Crystal & Symmetry & System & Method & Remark & Result \\
\hline
zinc-blende GaAs & F-43m & Zn interstitial (Zn_{i}), charge state +2, free-carrier scattering neglected, defect concentration 1 × 10²⁰ cm⁻³ & HSE06 (partly with r2SCAN force constants) + T-matrix and Boltzmann transport & the same calculation in r2SCAN missed its lab check on dopants that give free carriers; the defect's scattering is probably a little low & average phonon-defect scattering rate at 0.5 THz 0.022 ns⁻¹; average phonon-defect scattering rate at 1 THz 0.65 ns⁻¹; average phonon-defect scattering rate at 1.5 THz 13 ns⁻¹; average phonon-defect scattering rate at 2 THz 89 ns⁻¹; average phonon-defect scattering rate at 3 THz 40 ns⁻¹; average phonon-defect scattering rate at 4 THz 60 ns⁻¹ \\
the gas-phase dissociative electron attachment e⁻ + SiMe2(OSiMe3)2 → (CH3)3SiOSi(CH3)2OSi(CH2)(CH3)2 + H⁻ & - & parent molecule: octamethyltrisiloxane & r2SCAN-D4//ωB97X-D3(BJ) & not checked against measurements & minimum energy thermochemically required for the reaction at 0 K 3.42 eV \\
Si(111) terminated with one Cl per outermost Si atom & - & etch step (*Si)2SiCl2 + HCl(g) → (*Si)SiCl3 + *SiH (HCl breaking the Si-Si back bond; once the site has reacted with 1 HCl), 1.15 nm² surface cell & HSE06-D3(BJ)//r2SCAN+rVV10 & r2SCAN+rVV10 missed its lab check on barriers; includes the strain of a crowded layer & E(TS) − E(adsorbed state) 2.87 eV; transition-state energy vs. reactants at infinite separation 2.69 eV; reverse barrier 2.45 eV; maximum energy climb along the reaction path, from any state to a later one 2.87 eV \\
a-InGaZnO (In:Ga:Zn = 1:2:1) & - & Zn atom (neighbours O at 1.92, 1.94, 2.05 and 2.23 Å; nearest metal Zn at 2.90 Å; 2.14 Å from the defect) at an O vacancy (charge +1; the missing O was bonded to 1 In, 1 Ga and 1 Zn; nearest metals Ga at 1.9 Å, In at 2.1 Å, Zn at 2.1 Å, Zn at 3.4 Å and Ga at 3.5 Å) & r2SCAN & not checked against measurements; a learned potential made the glass; the isotropic part lacks core polarization; this form is never the stable one in HSE06 & isotropic HFCC of ⁶⁷Zn 27.3 MHz; smallest-magnitude principal value of the ⁶⁷Zn hyperfine tensor 25.1 MHz; ⁶⁷Zn hyperfine tensor eigenvalue of second-largest magnitude 26.0 MHz; principal ⁶⁷Zn hyperfine coupling constant of largest magnitude 31.0 MHz \\
gas-phase reaction TaF4(NEtMe) → TaHF4 + MeN=CHMe & - & - & ωB97M-V//PBE0-D3(BJ) & not checked against measurements & reaction enthalpy at 298 K 194.4 kJ/mol; Gibbs free energy of reaction at 298 K and 1 bar 145 kJ/mol; Gibbs free energy of reaction at 500 K and 1 bar 109 kJ/mol; Gibbs free energy of reaction at 700 K and 1 bar 73 kJ/mol \\
amorphous Al2O3 bearing 7.2 OH groups per square nanometer & - & O atom (bonded to H and C; accepting an H bond from O, donating an H bond to O) of intact adsorbed acetylacetone (enol), adsorbed at an areal density of 0.90/nm² & r2SCAN+rVV10 & one small patch, and a learned potential made the glass; the surface is metastable, as it has a lower form & bonded O–H distance 1.01 Å; bonded O–C distance 1.31 Å; r(H···A) as hydrogen-bond acceptor from O–H 1.97 Å; H···O distance of the donated hydrogen bond 1.58 Å; height z (z = 0 at the top heavy atom of the adsorbate-free surface) 0.2 Å \\
dissociation of adsorbed CH3O into adsorbed HCHO and an adsorbed H atom on Al-terminated γ-TiAl(110) & - & - & r2SCAN+rVV10//rev-vdW-DF2 & not checked against measurements; the slab's lower magnetic state isn't used & reaction energy at infinite separation of the adsorbed species -0.14 eV \\
a-InGaZnO (In:Ga:Zn = 5:1:3) & - & In atom (neighbours O at 2.11, 2.14, 2.21, 2.25 and 2.27 Å; H at 2.00 Å; nearest metal Ga at 3.19 Å; 2.0 Å from the defect) at interstitial H (charge -1; as H on metal; nearest metals In at 2.0 Å, In at 2.1 Å, In at 2.3 Å, Zn at 2.8 Å and Ga at 3.4 Å) & r2SCAN & not checked against measurements; a learned potential made the glass; usually not the lowest form at this charge; without the cell's charged background, about 0.2 eV higher per unit of positive charge; with the core hole its sign may differ & initial-state indium 1s core-electron binding energy minus its mean value in the film without defects 0.17 eV; ΔEB(In 1s, initial state) with respect to the same site in the defect-free cell 0.39 eV \\
O vacancy near the interface of HfO2 on SiO2 on Si(001) & - & 0.1 Å into the amorphous HfO2 from interface 2, the first interface of SiO2 with HfO2, at a site bonded to 2 Hf + 1 Si & HSE06 & one site in one model; one charge is only metastable; the glass itself may hold the carrier; a nearby site is lower; a lower state of another sort isn't counted; the defect moves or rebonds away from this site; not converged with the cell's size; this method missed its lab check; includes rebonding & configuration coordinate displacement ΔQ for the +1/0 transition 23.8 amu^½ Å \\
Co–Pt pair (neutral atoms, isolated) & - & energies in the center-of-mass system, collision at zero impact parameter, lowest state found & scalar-relativistic PBE0 & not checked against measurements & turning-point distance for a collision energy of 300 eV 0.862 Å; turning-point distance for a collision energy of 1000 eV 0.651 Å; turning-point distance for a collision energy of 3000 eV 0.4756 Å \\
β-Si3N4(0001) surface with 6.0 NH2 and 6.0 NH groups per nm² & - & O atom (bonded to N and Si of the surface) of reacted atomic O (turned into H2NO (with NH2 from the slab, on Si)), adsorbed at an areal density of 0.67/nm² & HSE06 ΔSCF on r2SCAN+rVV10 geometries & its lab check passed, but had no case like this; other products may be lower & O 1s core-level binding energy (CLBE, from the surface's pre-adsorption vacuum level, aligned to one measured peak) 536.37 eV \\
a Ga dangling bond (backed by two As and one O) near the interface of Al2O3 on cation-terminated In0.5Ga0.5As(001) & - & 0.3 Å into the In0.5Ga0.5As from interface 2, the lower cation-terminated (001) face of In0.5Ga0.5As against Al2O3 & TASK & one site in one model; one charge is only metastable; its depth differs with its charge; the same calculation in HSE06 failed its lab check on Si and SiC & +1/-1 trap level above the In0.5Ga0.5As valence band edge 1.03 eV; 0/-1 trap level above the In0.5Ga0.5As valence band edge 1.01 eV \\
CO2 adsorbed on the Mo (111) facet & - & - & detailed balance with unit sticking on r2SCAN+rVV10//rev-vdW-DF2 & the same calculation in rev-vdW-DF2 missed its lab check on binding energies & log10 k_des (s⁻¹) at 200 °C -7.4; log10 k_des (s⁻¹) at 300 °C -3.3; log10 k_des (s⁻¹) at 400 °C -0.4 \\
interstitial O at the metastable form of the Σ5 (310)[001] symmetric tilt grain boundary in θ-CuAl2 & - & areal solute density 1/0.91 nm⁻² & RPBE & not checked against measurements; a lower structure may exist & lowest segregation energy relative to an interstitial site in bulk CuAl2 (negative = favored) -0.29 eV \\
ion-pair production in the gas phase (e + Al(GeH3)Cl2 → GeH3⁺ + AlCl2⁻ + e) & - & - & PBE0-D3(BJ)//ωB97X-D3(BJ) & not checked against measurements & minimum energy thermochemically required for the reaction at 0 K 8.66 eV \\
Ge & Fd-3m & As substituting for Ge at an intrinsic stacking fault (ISF) on (111), charge state +1 & HSE06 on r2SCAN geometries (VASP) & not checked against measurements & segregation energy at the site closest to the fault plane (negative = bound) -0.026 eV \\
CH3NHCH* → CH3NHC* + H* on Cu(111) & - & - & rev-vdW-DF2 & - & C-H bond length in the transition state (breaking bond) 1.58 Å; magnitude of the imaginary frequency at the transition state in the rigid-slab approximation 844 cm^-1; transition-state net Bader charge of the adsorbate -0.32 e; zero-point vibrational energy correction to the forward reaction barrier -0.17 eV \\
a-InGaZnO (In:Ga:Zn = 1:1:2) & - & O atom (bonded to 2 In, 1 Ga and 1 Zn; 2.58 Å from the defect) at an O vacancy (charge 0; the missing O was bonded to 1 In, 1 Ga and 2 Zn; nearest metals Zn at 1.6 Å, In at 1.9 Å, Zn at 2.3 Å, Ga at 2.5 Å and Zn at 3.2 Å) & HSE06 on r2SCAN geometries & such values missed their lab check; a learned potential made the glass; it may ionize in a larger cell; includes a lasting rearrangement of the glass & oxygen-17 quadrupolar coupling C_Q -3.30 MHz \\
HfO2 in the tetragonal P42/nmc structure with Mg replacing 6.25% of the cations, charge-balanced by vacancies on 3.12% of the O sites & - & σ = 0, single SQS configuration, Hf30Mg2O62 & r2SCAN+rVV10 & the tetragonal cell is distorted, and is tetragonal only on average & effective coordination number of Mg 5.0; average first-shell bond length of Mg 2.049 Å; effective coordination number of Hf 6.7; average first-shell bond length of Hf 2.132 Å; effective coordination number of O 3.4; average first-shell bond length of O 2.129 Å \\
VSi2 & P6222 & Ni-for-vanadium substitution (Ni_{V}) & r2SCAN & not checked against measurements & formation energy relative to the most stable Ni site in the extreme V-rich limit, where a native defect has zero formation energy 1.92 eV; formation energy relative to the most stable Ni site in the extreme Si-rich limit, where a native defect has zero formation energy 0.00 eV; E_f − E_f,min for Ni sites at mid-range chemical potentials 0.00 eV \\
production of OH⁻ plus SiCl2(OH) by dissociative attachment of a free electron to vapor-phase SiCl2(OH)2 & - & - & ωB97M-V//ωB97X-D3(BJ) & not checked against measurements & minimum energy thermochemically required for the reaction at 0 K 3.98 eV \\
W(CH3)Cl5* + H* → WCl5* + CH4* on W(110) & - & - & optB88-vdW//rev-vdW-DF2 & this method puts whole depositions too far uphill & reaction energy at infinite separation of the adsorbed species -2.41 eV \\
bare TiN(100) & - & reaction ethanedithiol → C2H5S2* + H* (by S-H scission, on the surface's metal atoms; ethanedithiol = 1,2-ethanedithiol), 1.16 nm² cell & RPBE//r2SCAN+rVV10 & r2SCAN+rVV10 missed its lab check on barriers; a structure isn't fully relaxed & ETS − E(separated reactants) 0.76 eV \\
gaseous trichloro(propyl)silane (Si(nPr)Cl3) & - & C atom (bonded to 2 H, C and Si), gas phase, single molecule & r2SCAN+rVV10 & - & bonded C–H distance 1.10 Å; d_C-C 1.53 Å; bonded C–Si distance 1.85 Å \\
O-vacancy defect near the SiO2/Si(001) interface, structure 2 & - & 1.4 Å into the Si from interface 1, total charge 0, reaction: Si-Si + H2 → Si-H + H-Si & r2SCAN + harmonic transition-state theory & one path at one site in one model; may include a change elsewhere in the stack; the reactants have a lower arrangement; only H's modes are counted; no tunnelling; not checked against measurements & hydrogen-to-deuterium isotope effect on the forward reaction rate at 125 °C 2.9; hydrogen-to-deuterium isotope effect on the forward reaction rate at 400 °C 2.4 \\
amorphous InGaZnO4 (cooled at 270 K/ps) & - & H atom (of a hydroxyl; nearest O at 0.968 and 2.73 Å; its O has Ga at 1.93 Å (which has 4 O), Zn at 2.00 Å (4 O), Ga at 2.29 Å (5 O)) at interstitial H (charge +1; as a hydroxyl; nearest metals Ga at 2.5 Å, Zn at 2.5 Å, Ga at 2.7 Å, Ga at 3.4 Å and In at 3.4 Å) & HSE06 on r2SCAN geometries & such values missed their lab check, which had only other elements; a learned potential made the glass & nuclear quadrupole coupling constant C_Q of ²H 0.297 MHz; quadrupolar asymmetry parameter ηQ 0.03 \\
gaseous Ga(NEt2) & - & name: (diethylamido)gallium & ωB97M-V//ωB97X-D3(BJ) & - & E(cation, optimized) − E(cation, neutral geometry) -0.48 eV \\
reaction dmbd* → CH3C(CH2)C(CH2)CH2* + H* on Ru/Si-terminated CsCl-type RuSi(110) & - & dmbd: 2,3-dimethylbutadiene & harmonic transition-state theory on optB88-vdW//rev-vdW-DF2 & the same calculation in rev-vdW-DF2 missed its lab check on barriers & base-10 logarithm of the forward reaction rate constant in s⁻¹ at 200 °C 5.5; base-10 logarithm of the forward reaction rate constant in s⁻¹ at 300 °C 6.9; base-10 logarithm of the forward reaction rate constant in s⁻¹ at 400 °C 7.8; base-10 logarithm of the per-site reverse rate constant in s⁻¹ at 300 °C and unit coverages 11.1; log10 of the reactive sticking coefficient at 300 °C -0.3 \\
splitting of surface-bound CH2C(C)CH2 into surface-bound CH2CC and CH2 on the nitrogen-terminated (10-11) face of the epsilon phase of TaN & - & - & optB88-vdW//rev-vdW-DF2 & the same calculation in rev-vdW-DF2 missed its lab check & reaction barrier measured from the adsorbed reactant 1.41 eV \\
tetragonal (P42/nmc) ZrO2 with La on 12.5% of the cation sites and compensating vacancies on 3.12% of the O sites, with the dopants filling adjacent cation planes in turn, normal to the polar phase's a axis & - & supercell of Zr28La4O62, σij = 0 for all components & PBEsol & the same calculation in r2SCAN+rVV10 missed its lab check; the tetragonal cell is distorted, and is tetragonal only on average; the cell is held, and may deform if free; functionals disagree widely & direction-averaged clamped-strain static permittivity 66.2; smallest principal static relative permittivity, strain-clamped 34.3; intermediate principal component of the static permittivity tensor (clamped) 39.4; maximum principal value of the clamped static dielectric tensor (constant strain) 124.8 \\
CoSi2 & Fm-3m & free-standing 1.01 nm diameter [110] nanowire, 24 atoms per repeat, as Co8Si16 & r2SCAN & not checked against measurements; magnetic here, unlike the bulk, perhaps spuriously & energy per atom relative to the bulk crystal at 0 K 0.622 eV/atom; excess energy normalized by the nominal surface area at 0 K 2.01 J m-2 \\
bare bixbyite Y2O3(111) surface & - & reaction Y(HCOO)* + HCOOH(g) → Y(HCOO)2* + H* (on O) at a top Y atom (originally bonded to 5 O), 1.94 nm² surface cell & ωB97M-V//r2SCAN+rVV10 & not checked against measurements; a state may be metastable & reaction energy of the ligand's uptake -2.34 eV \\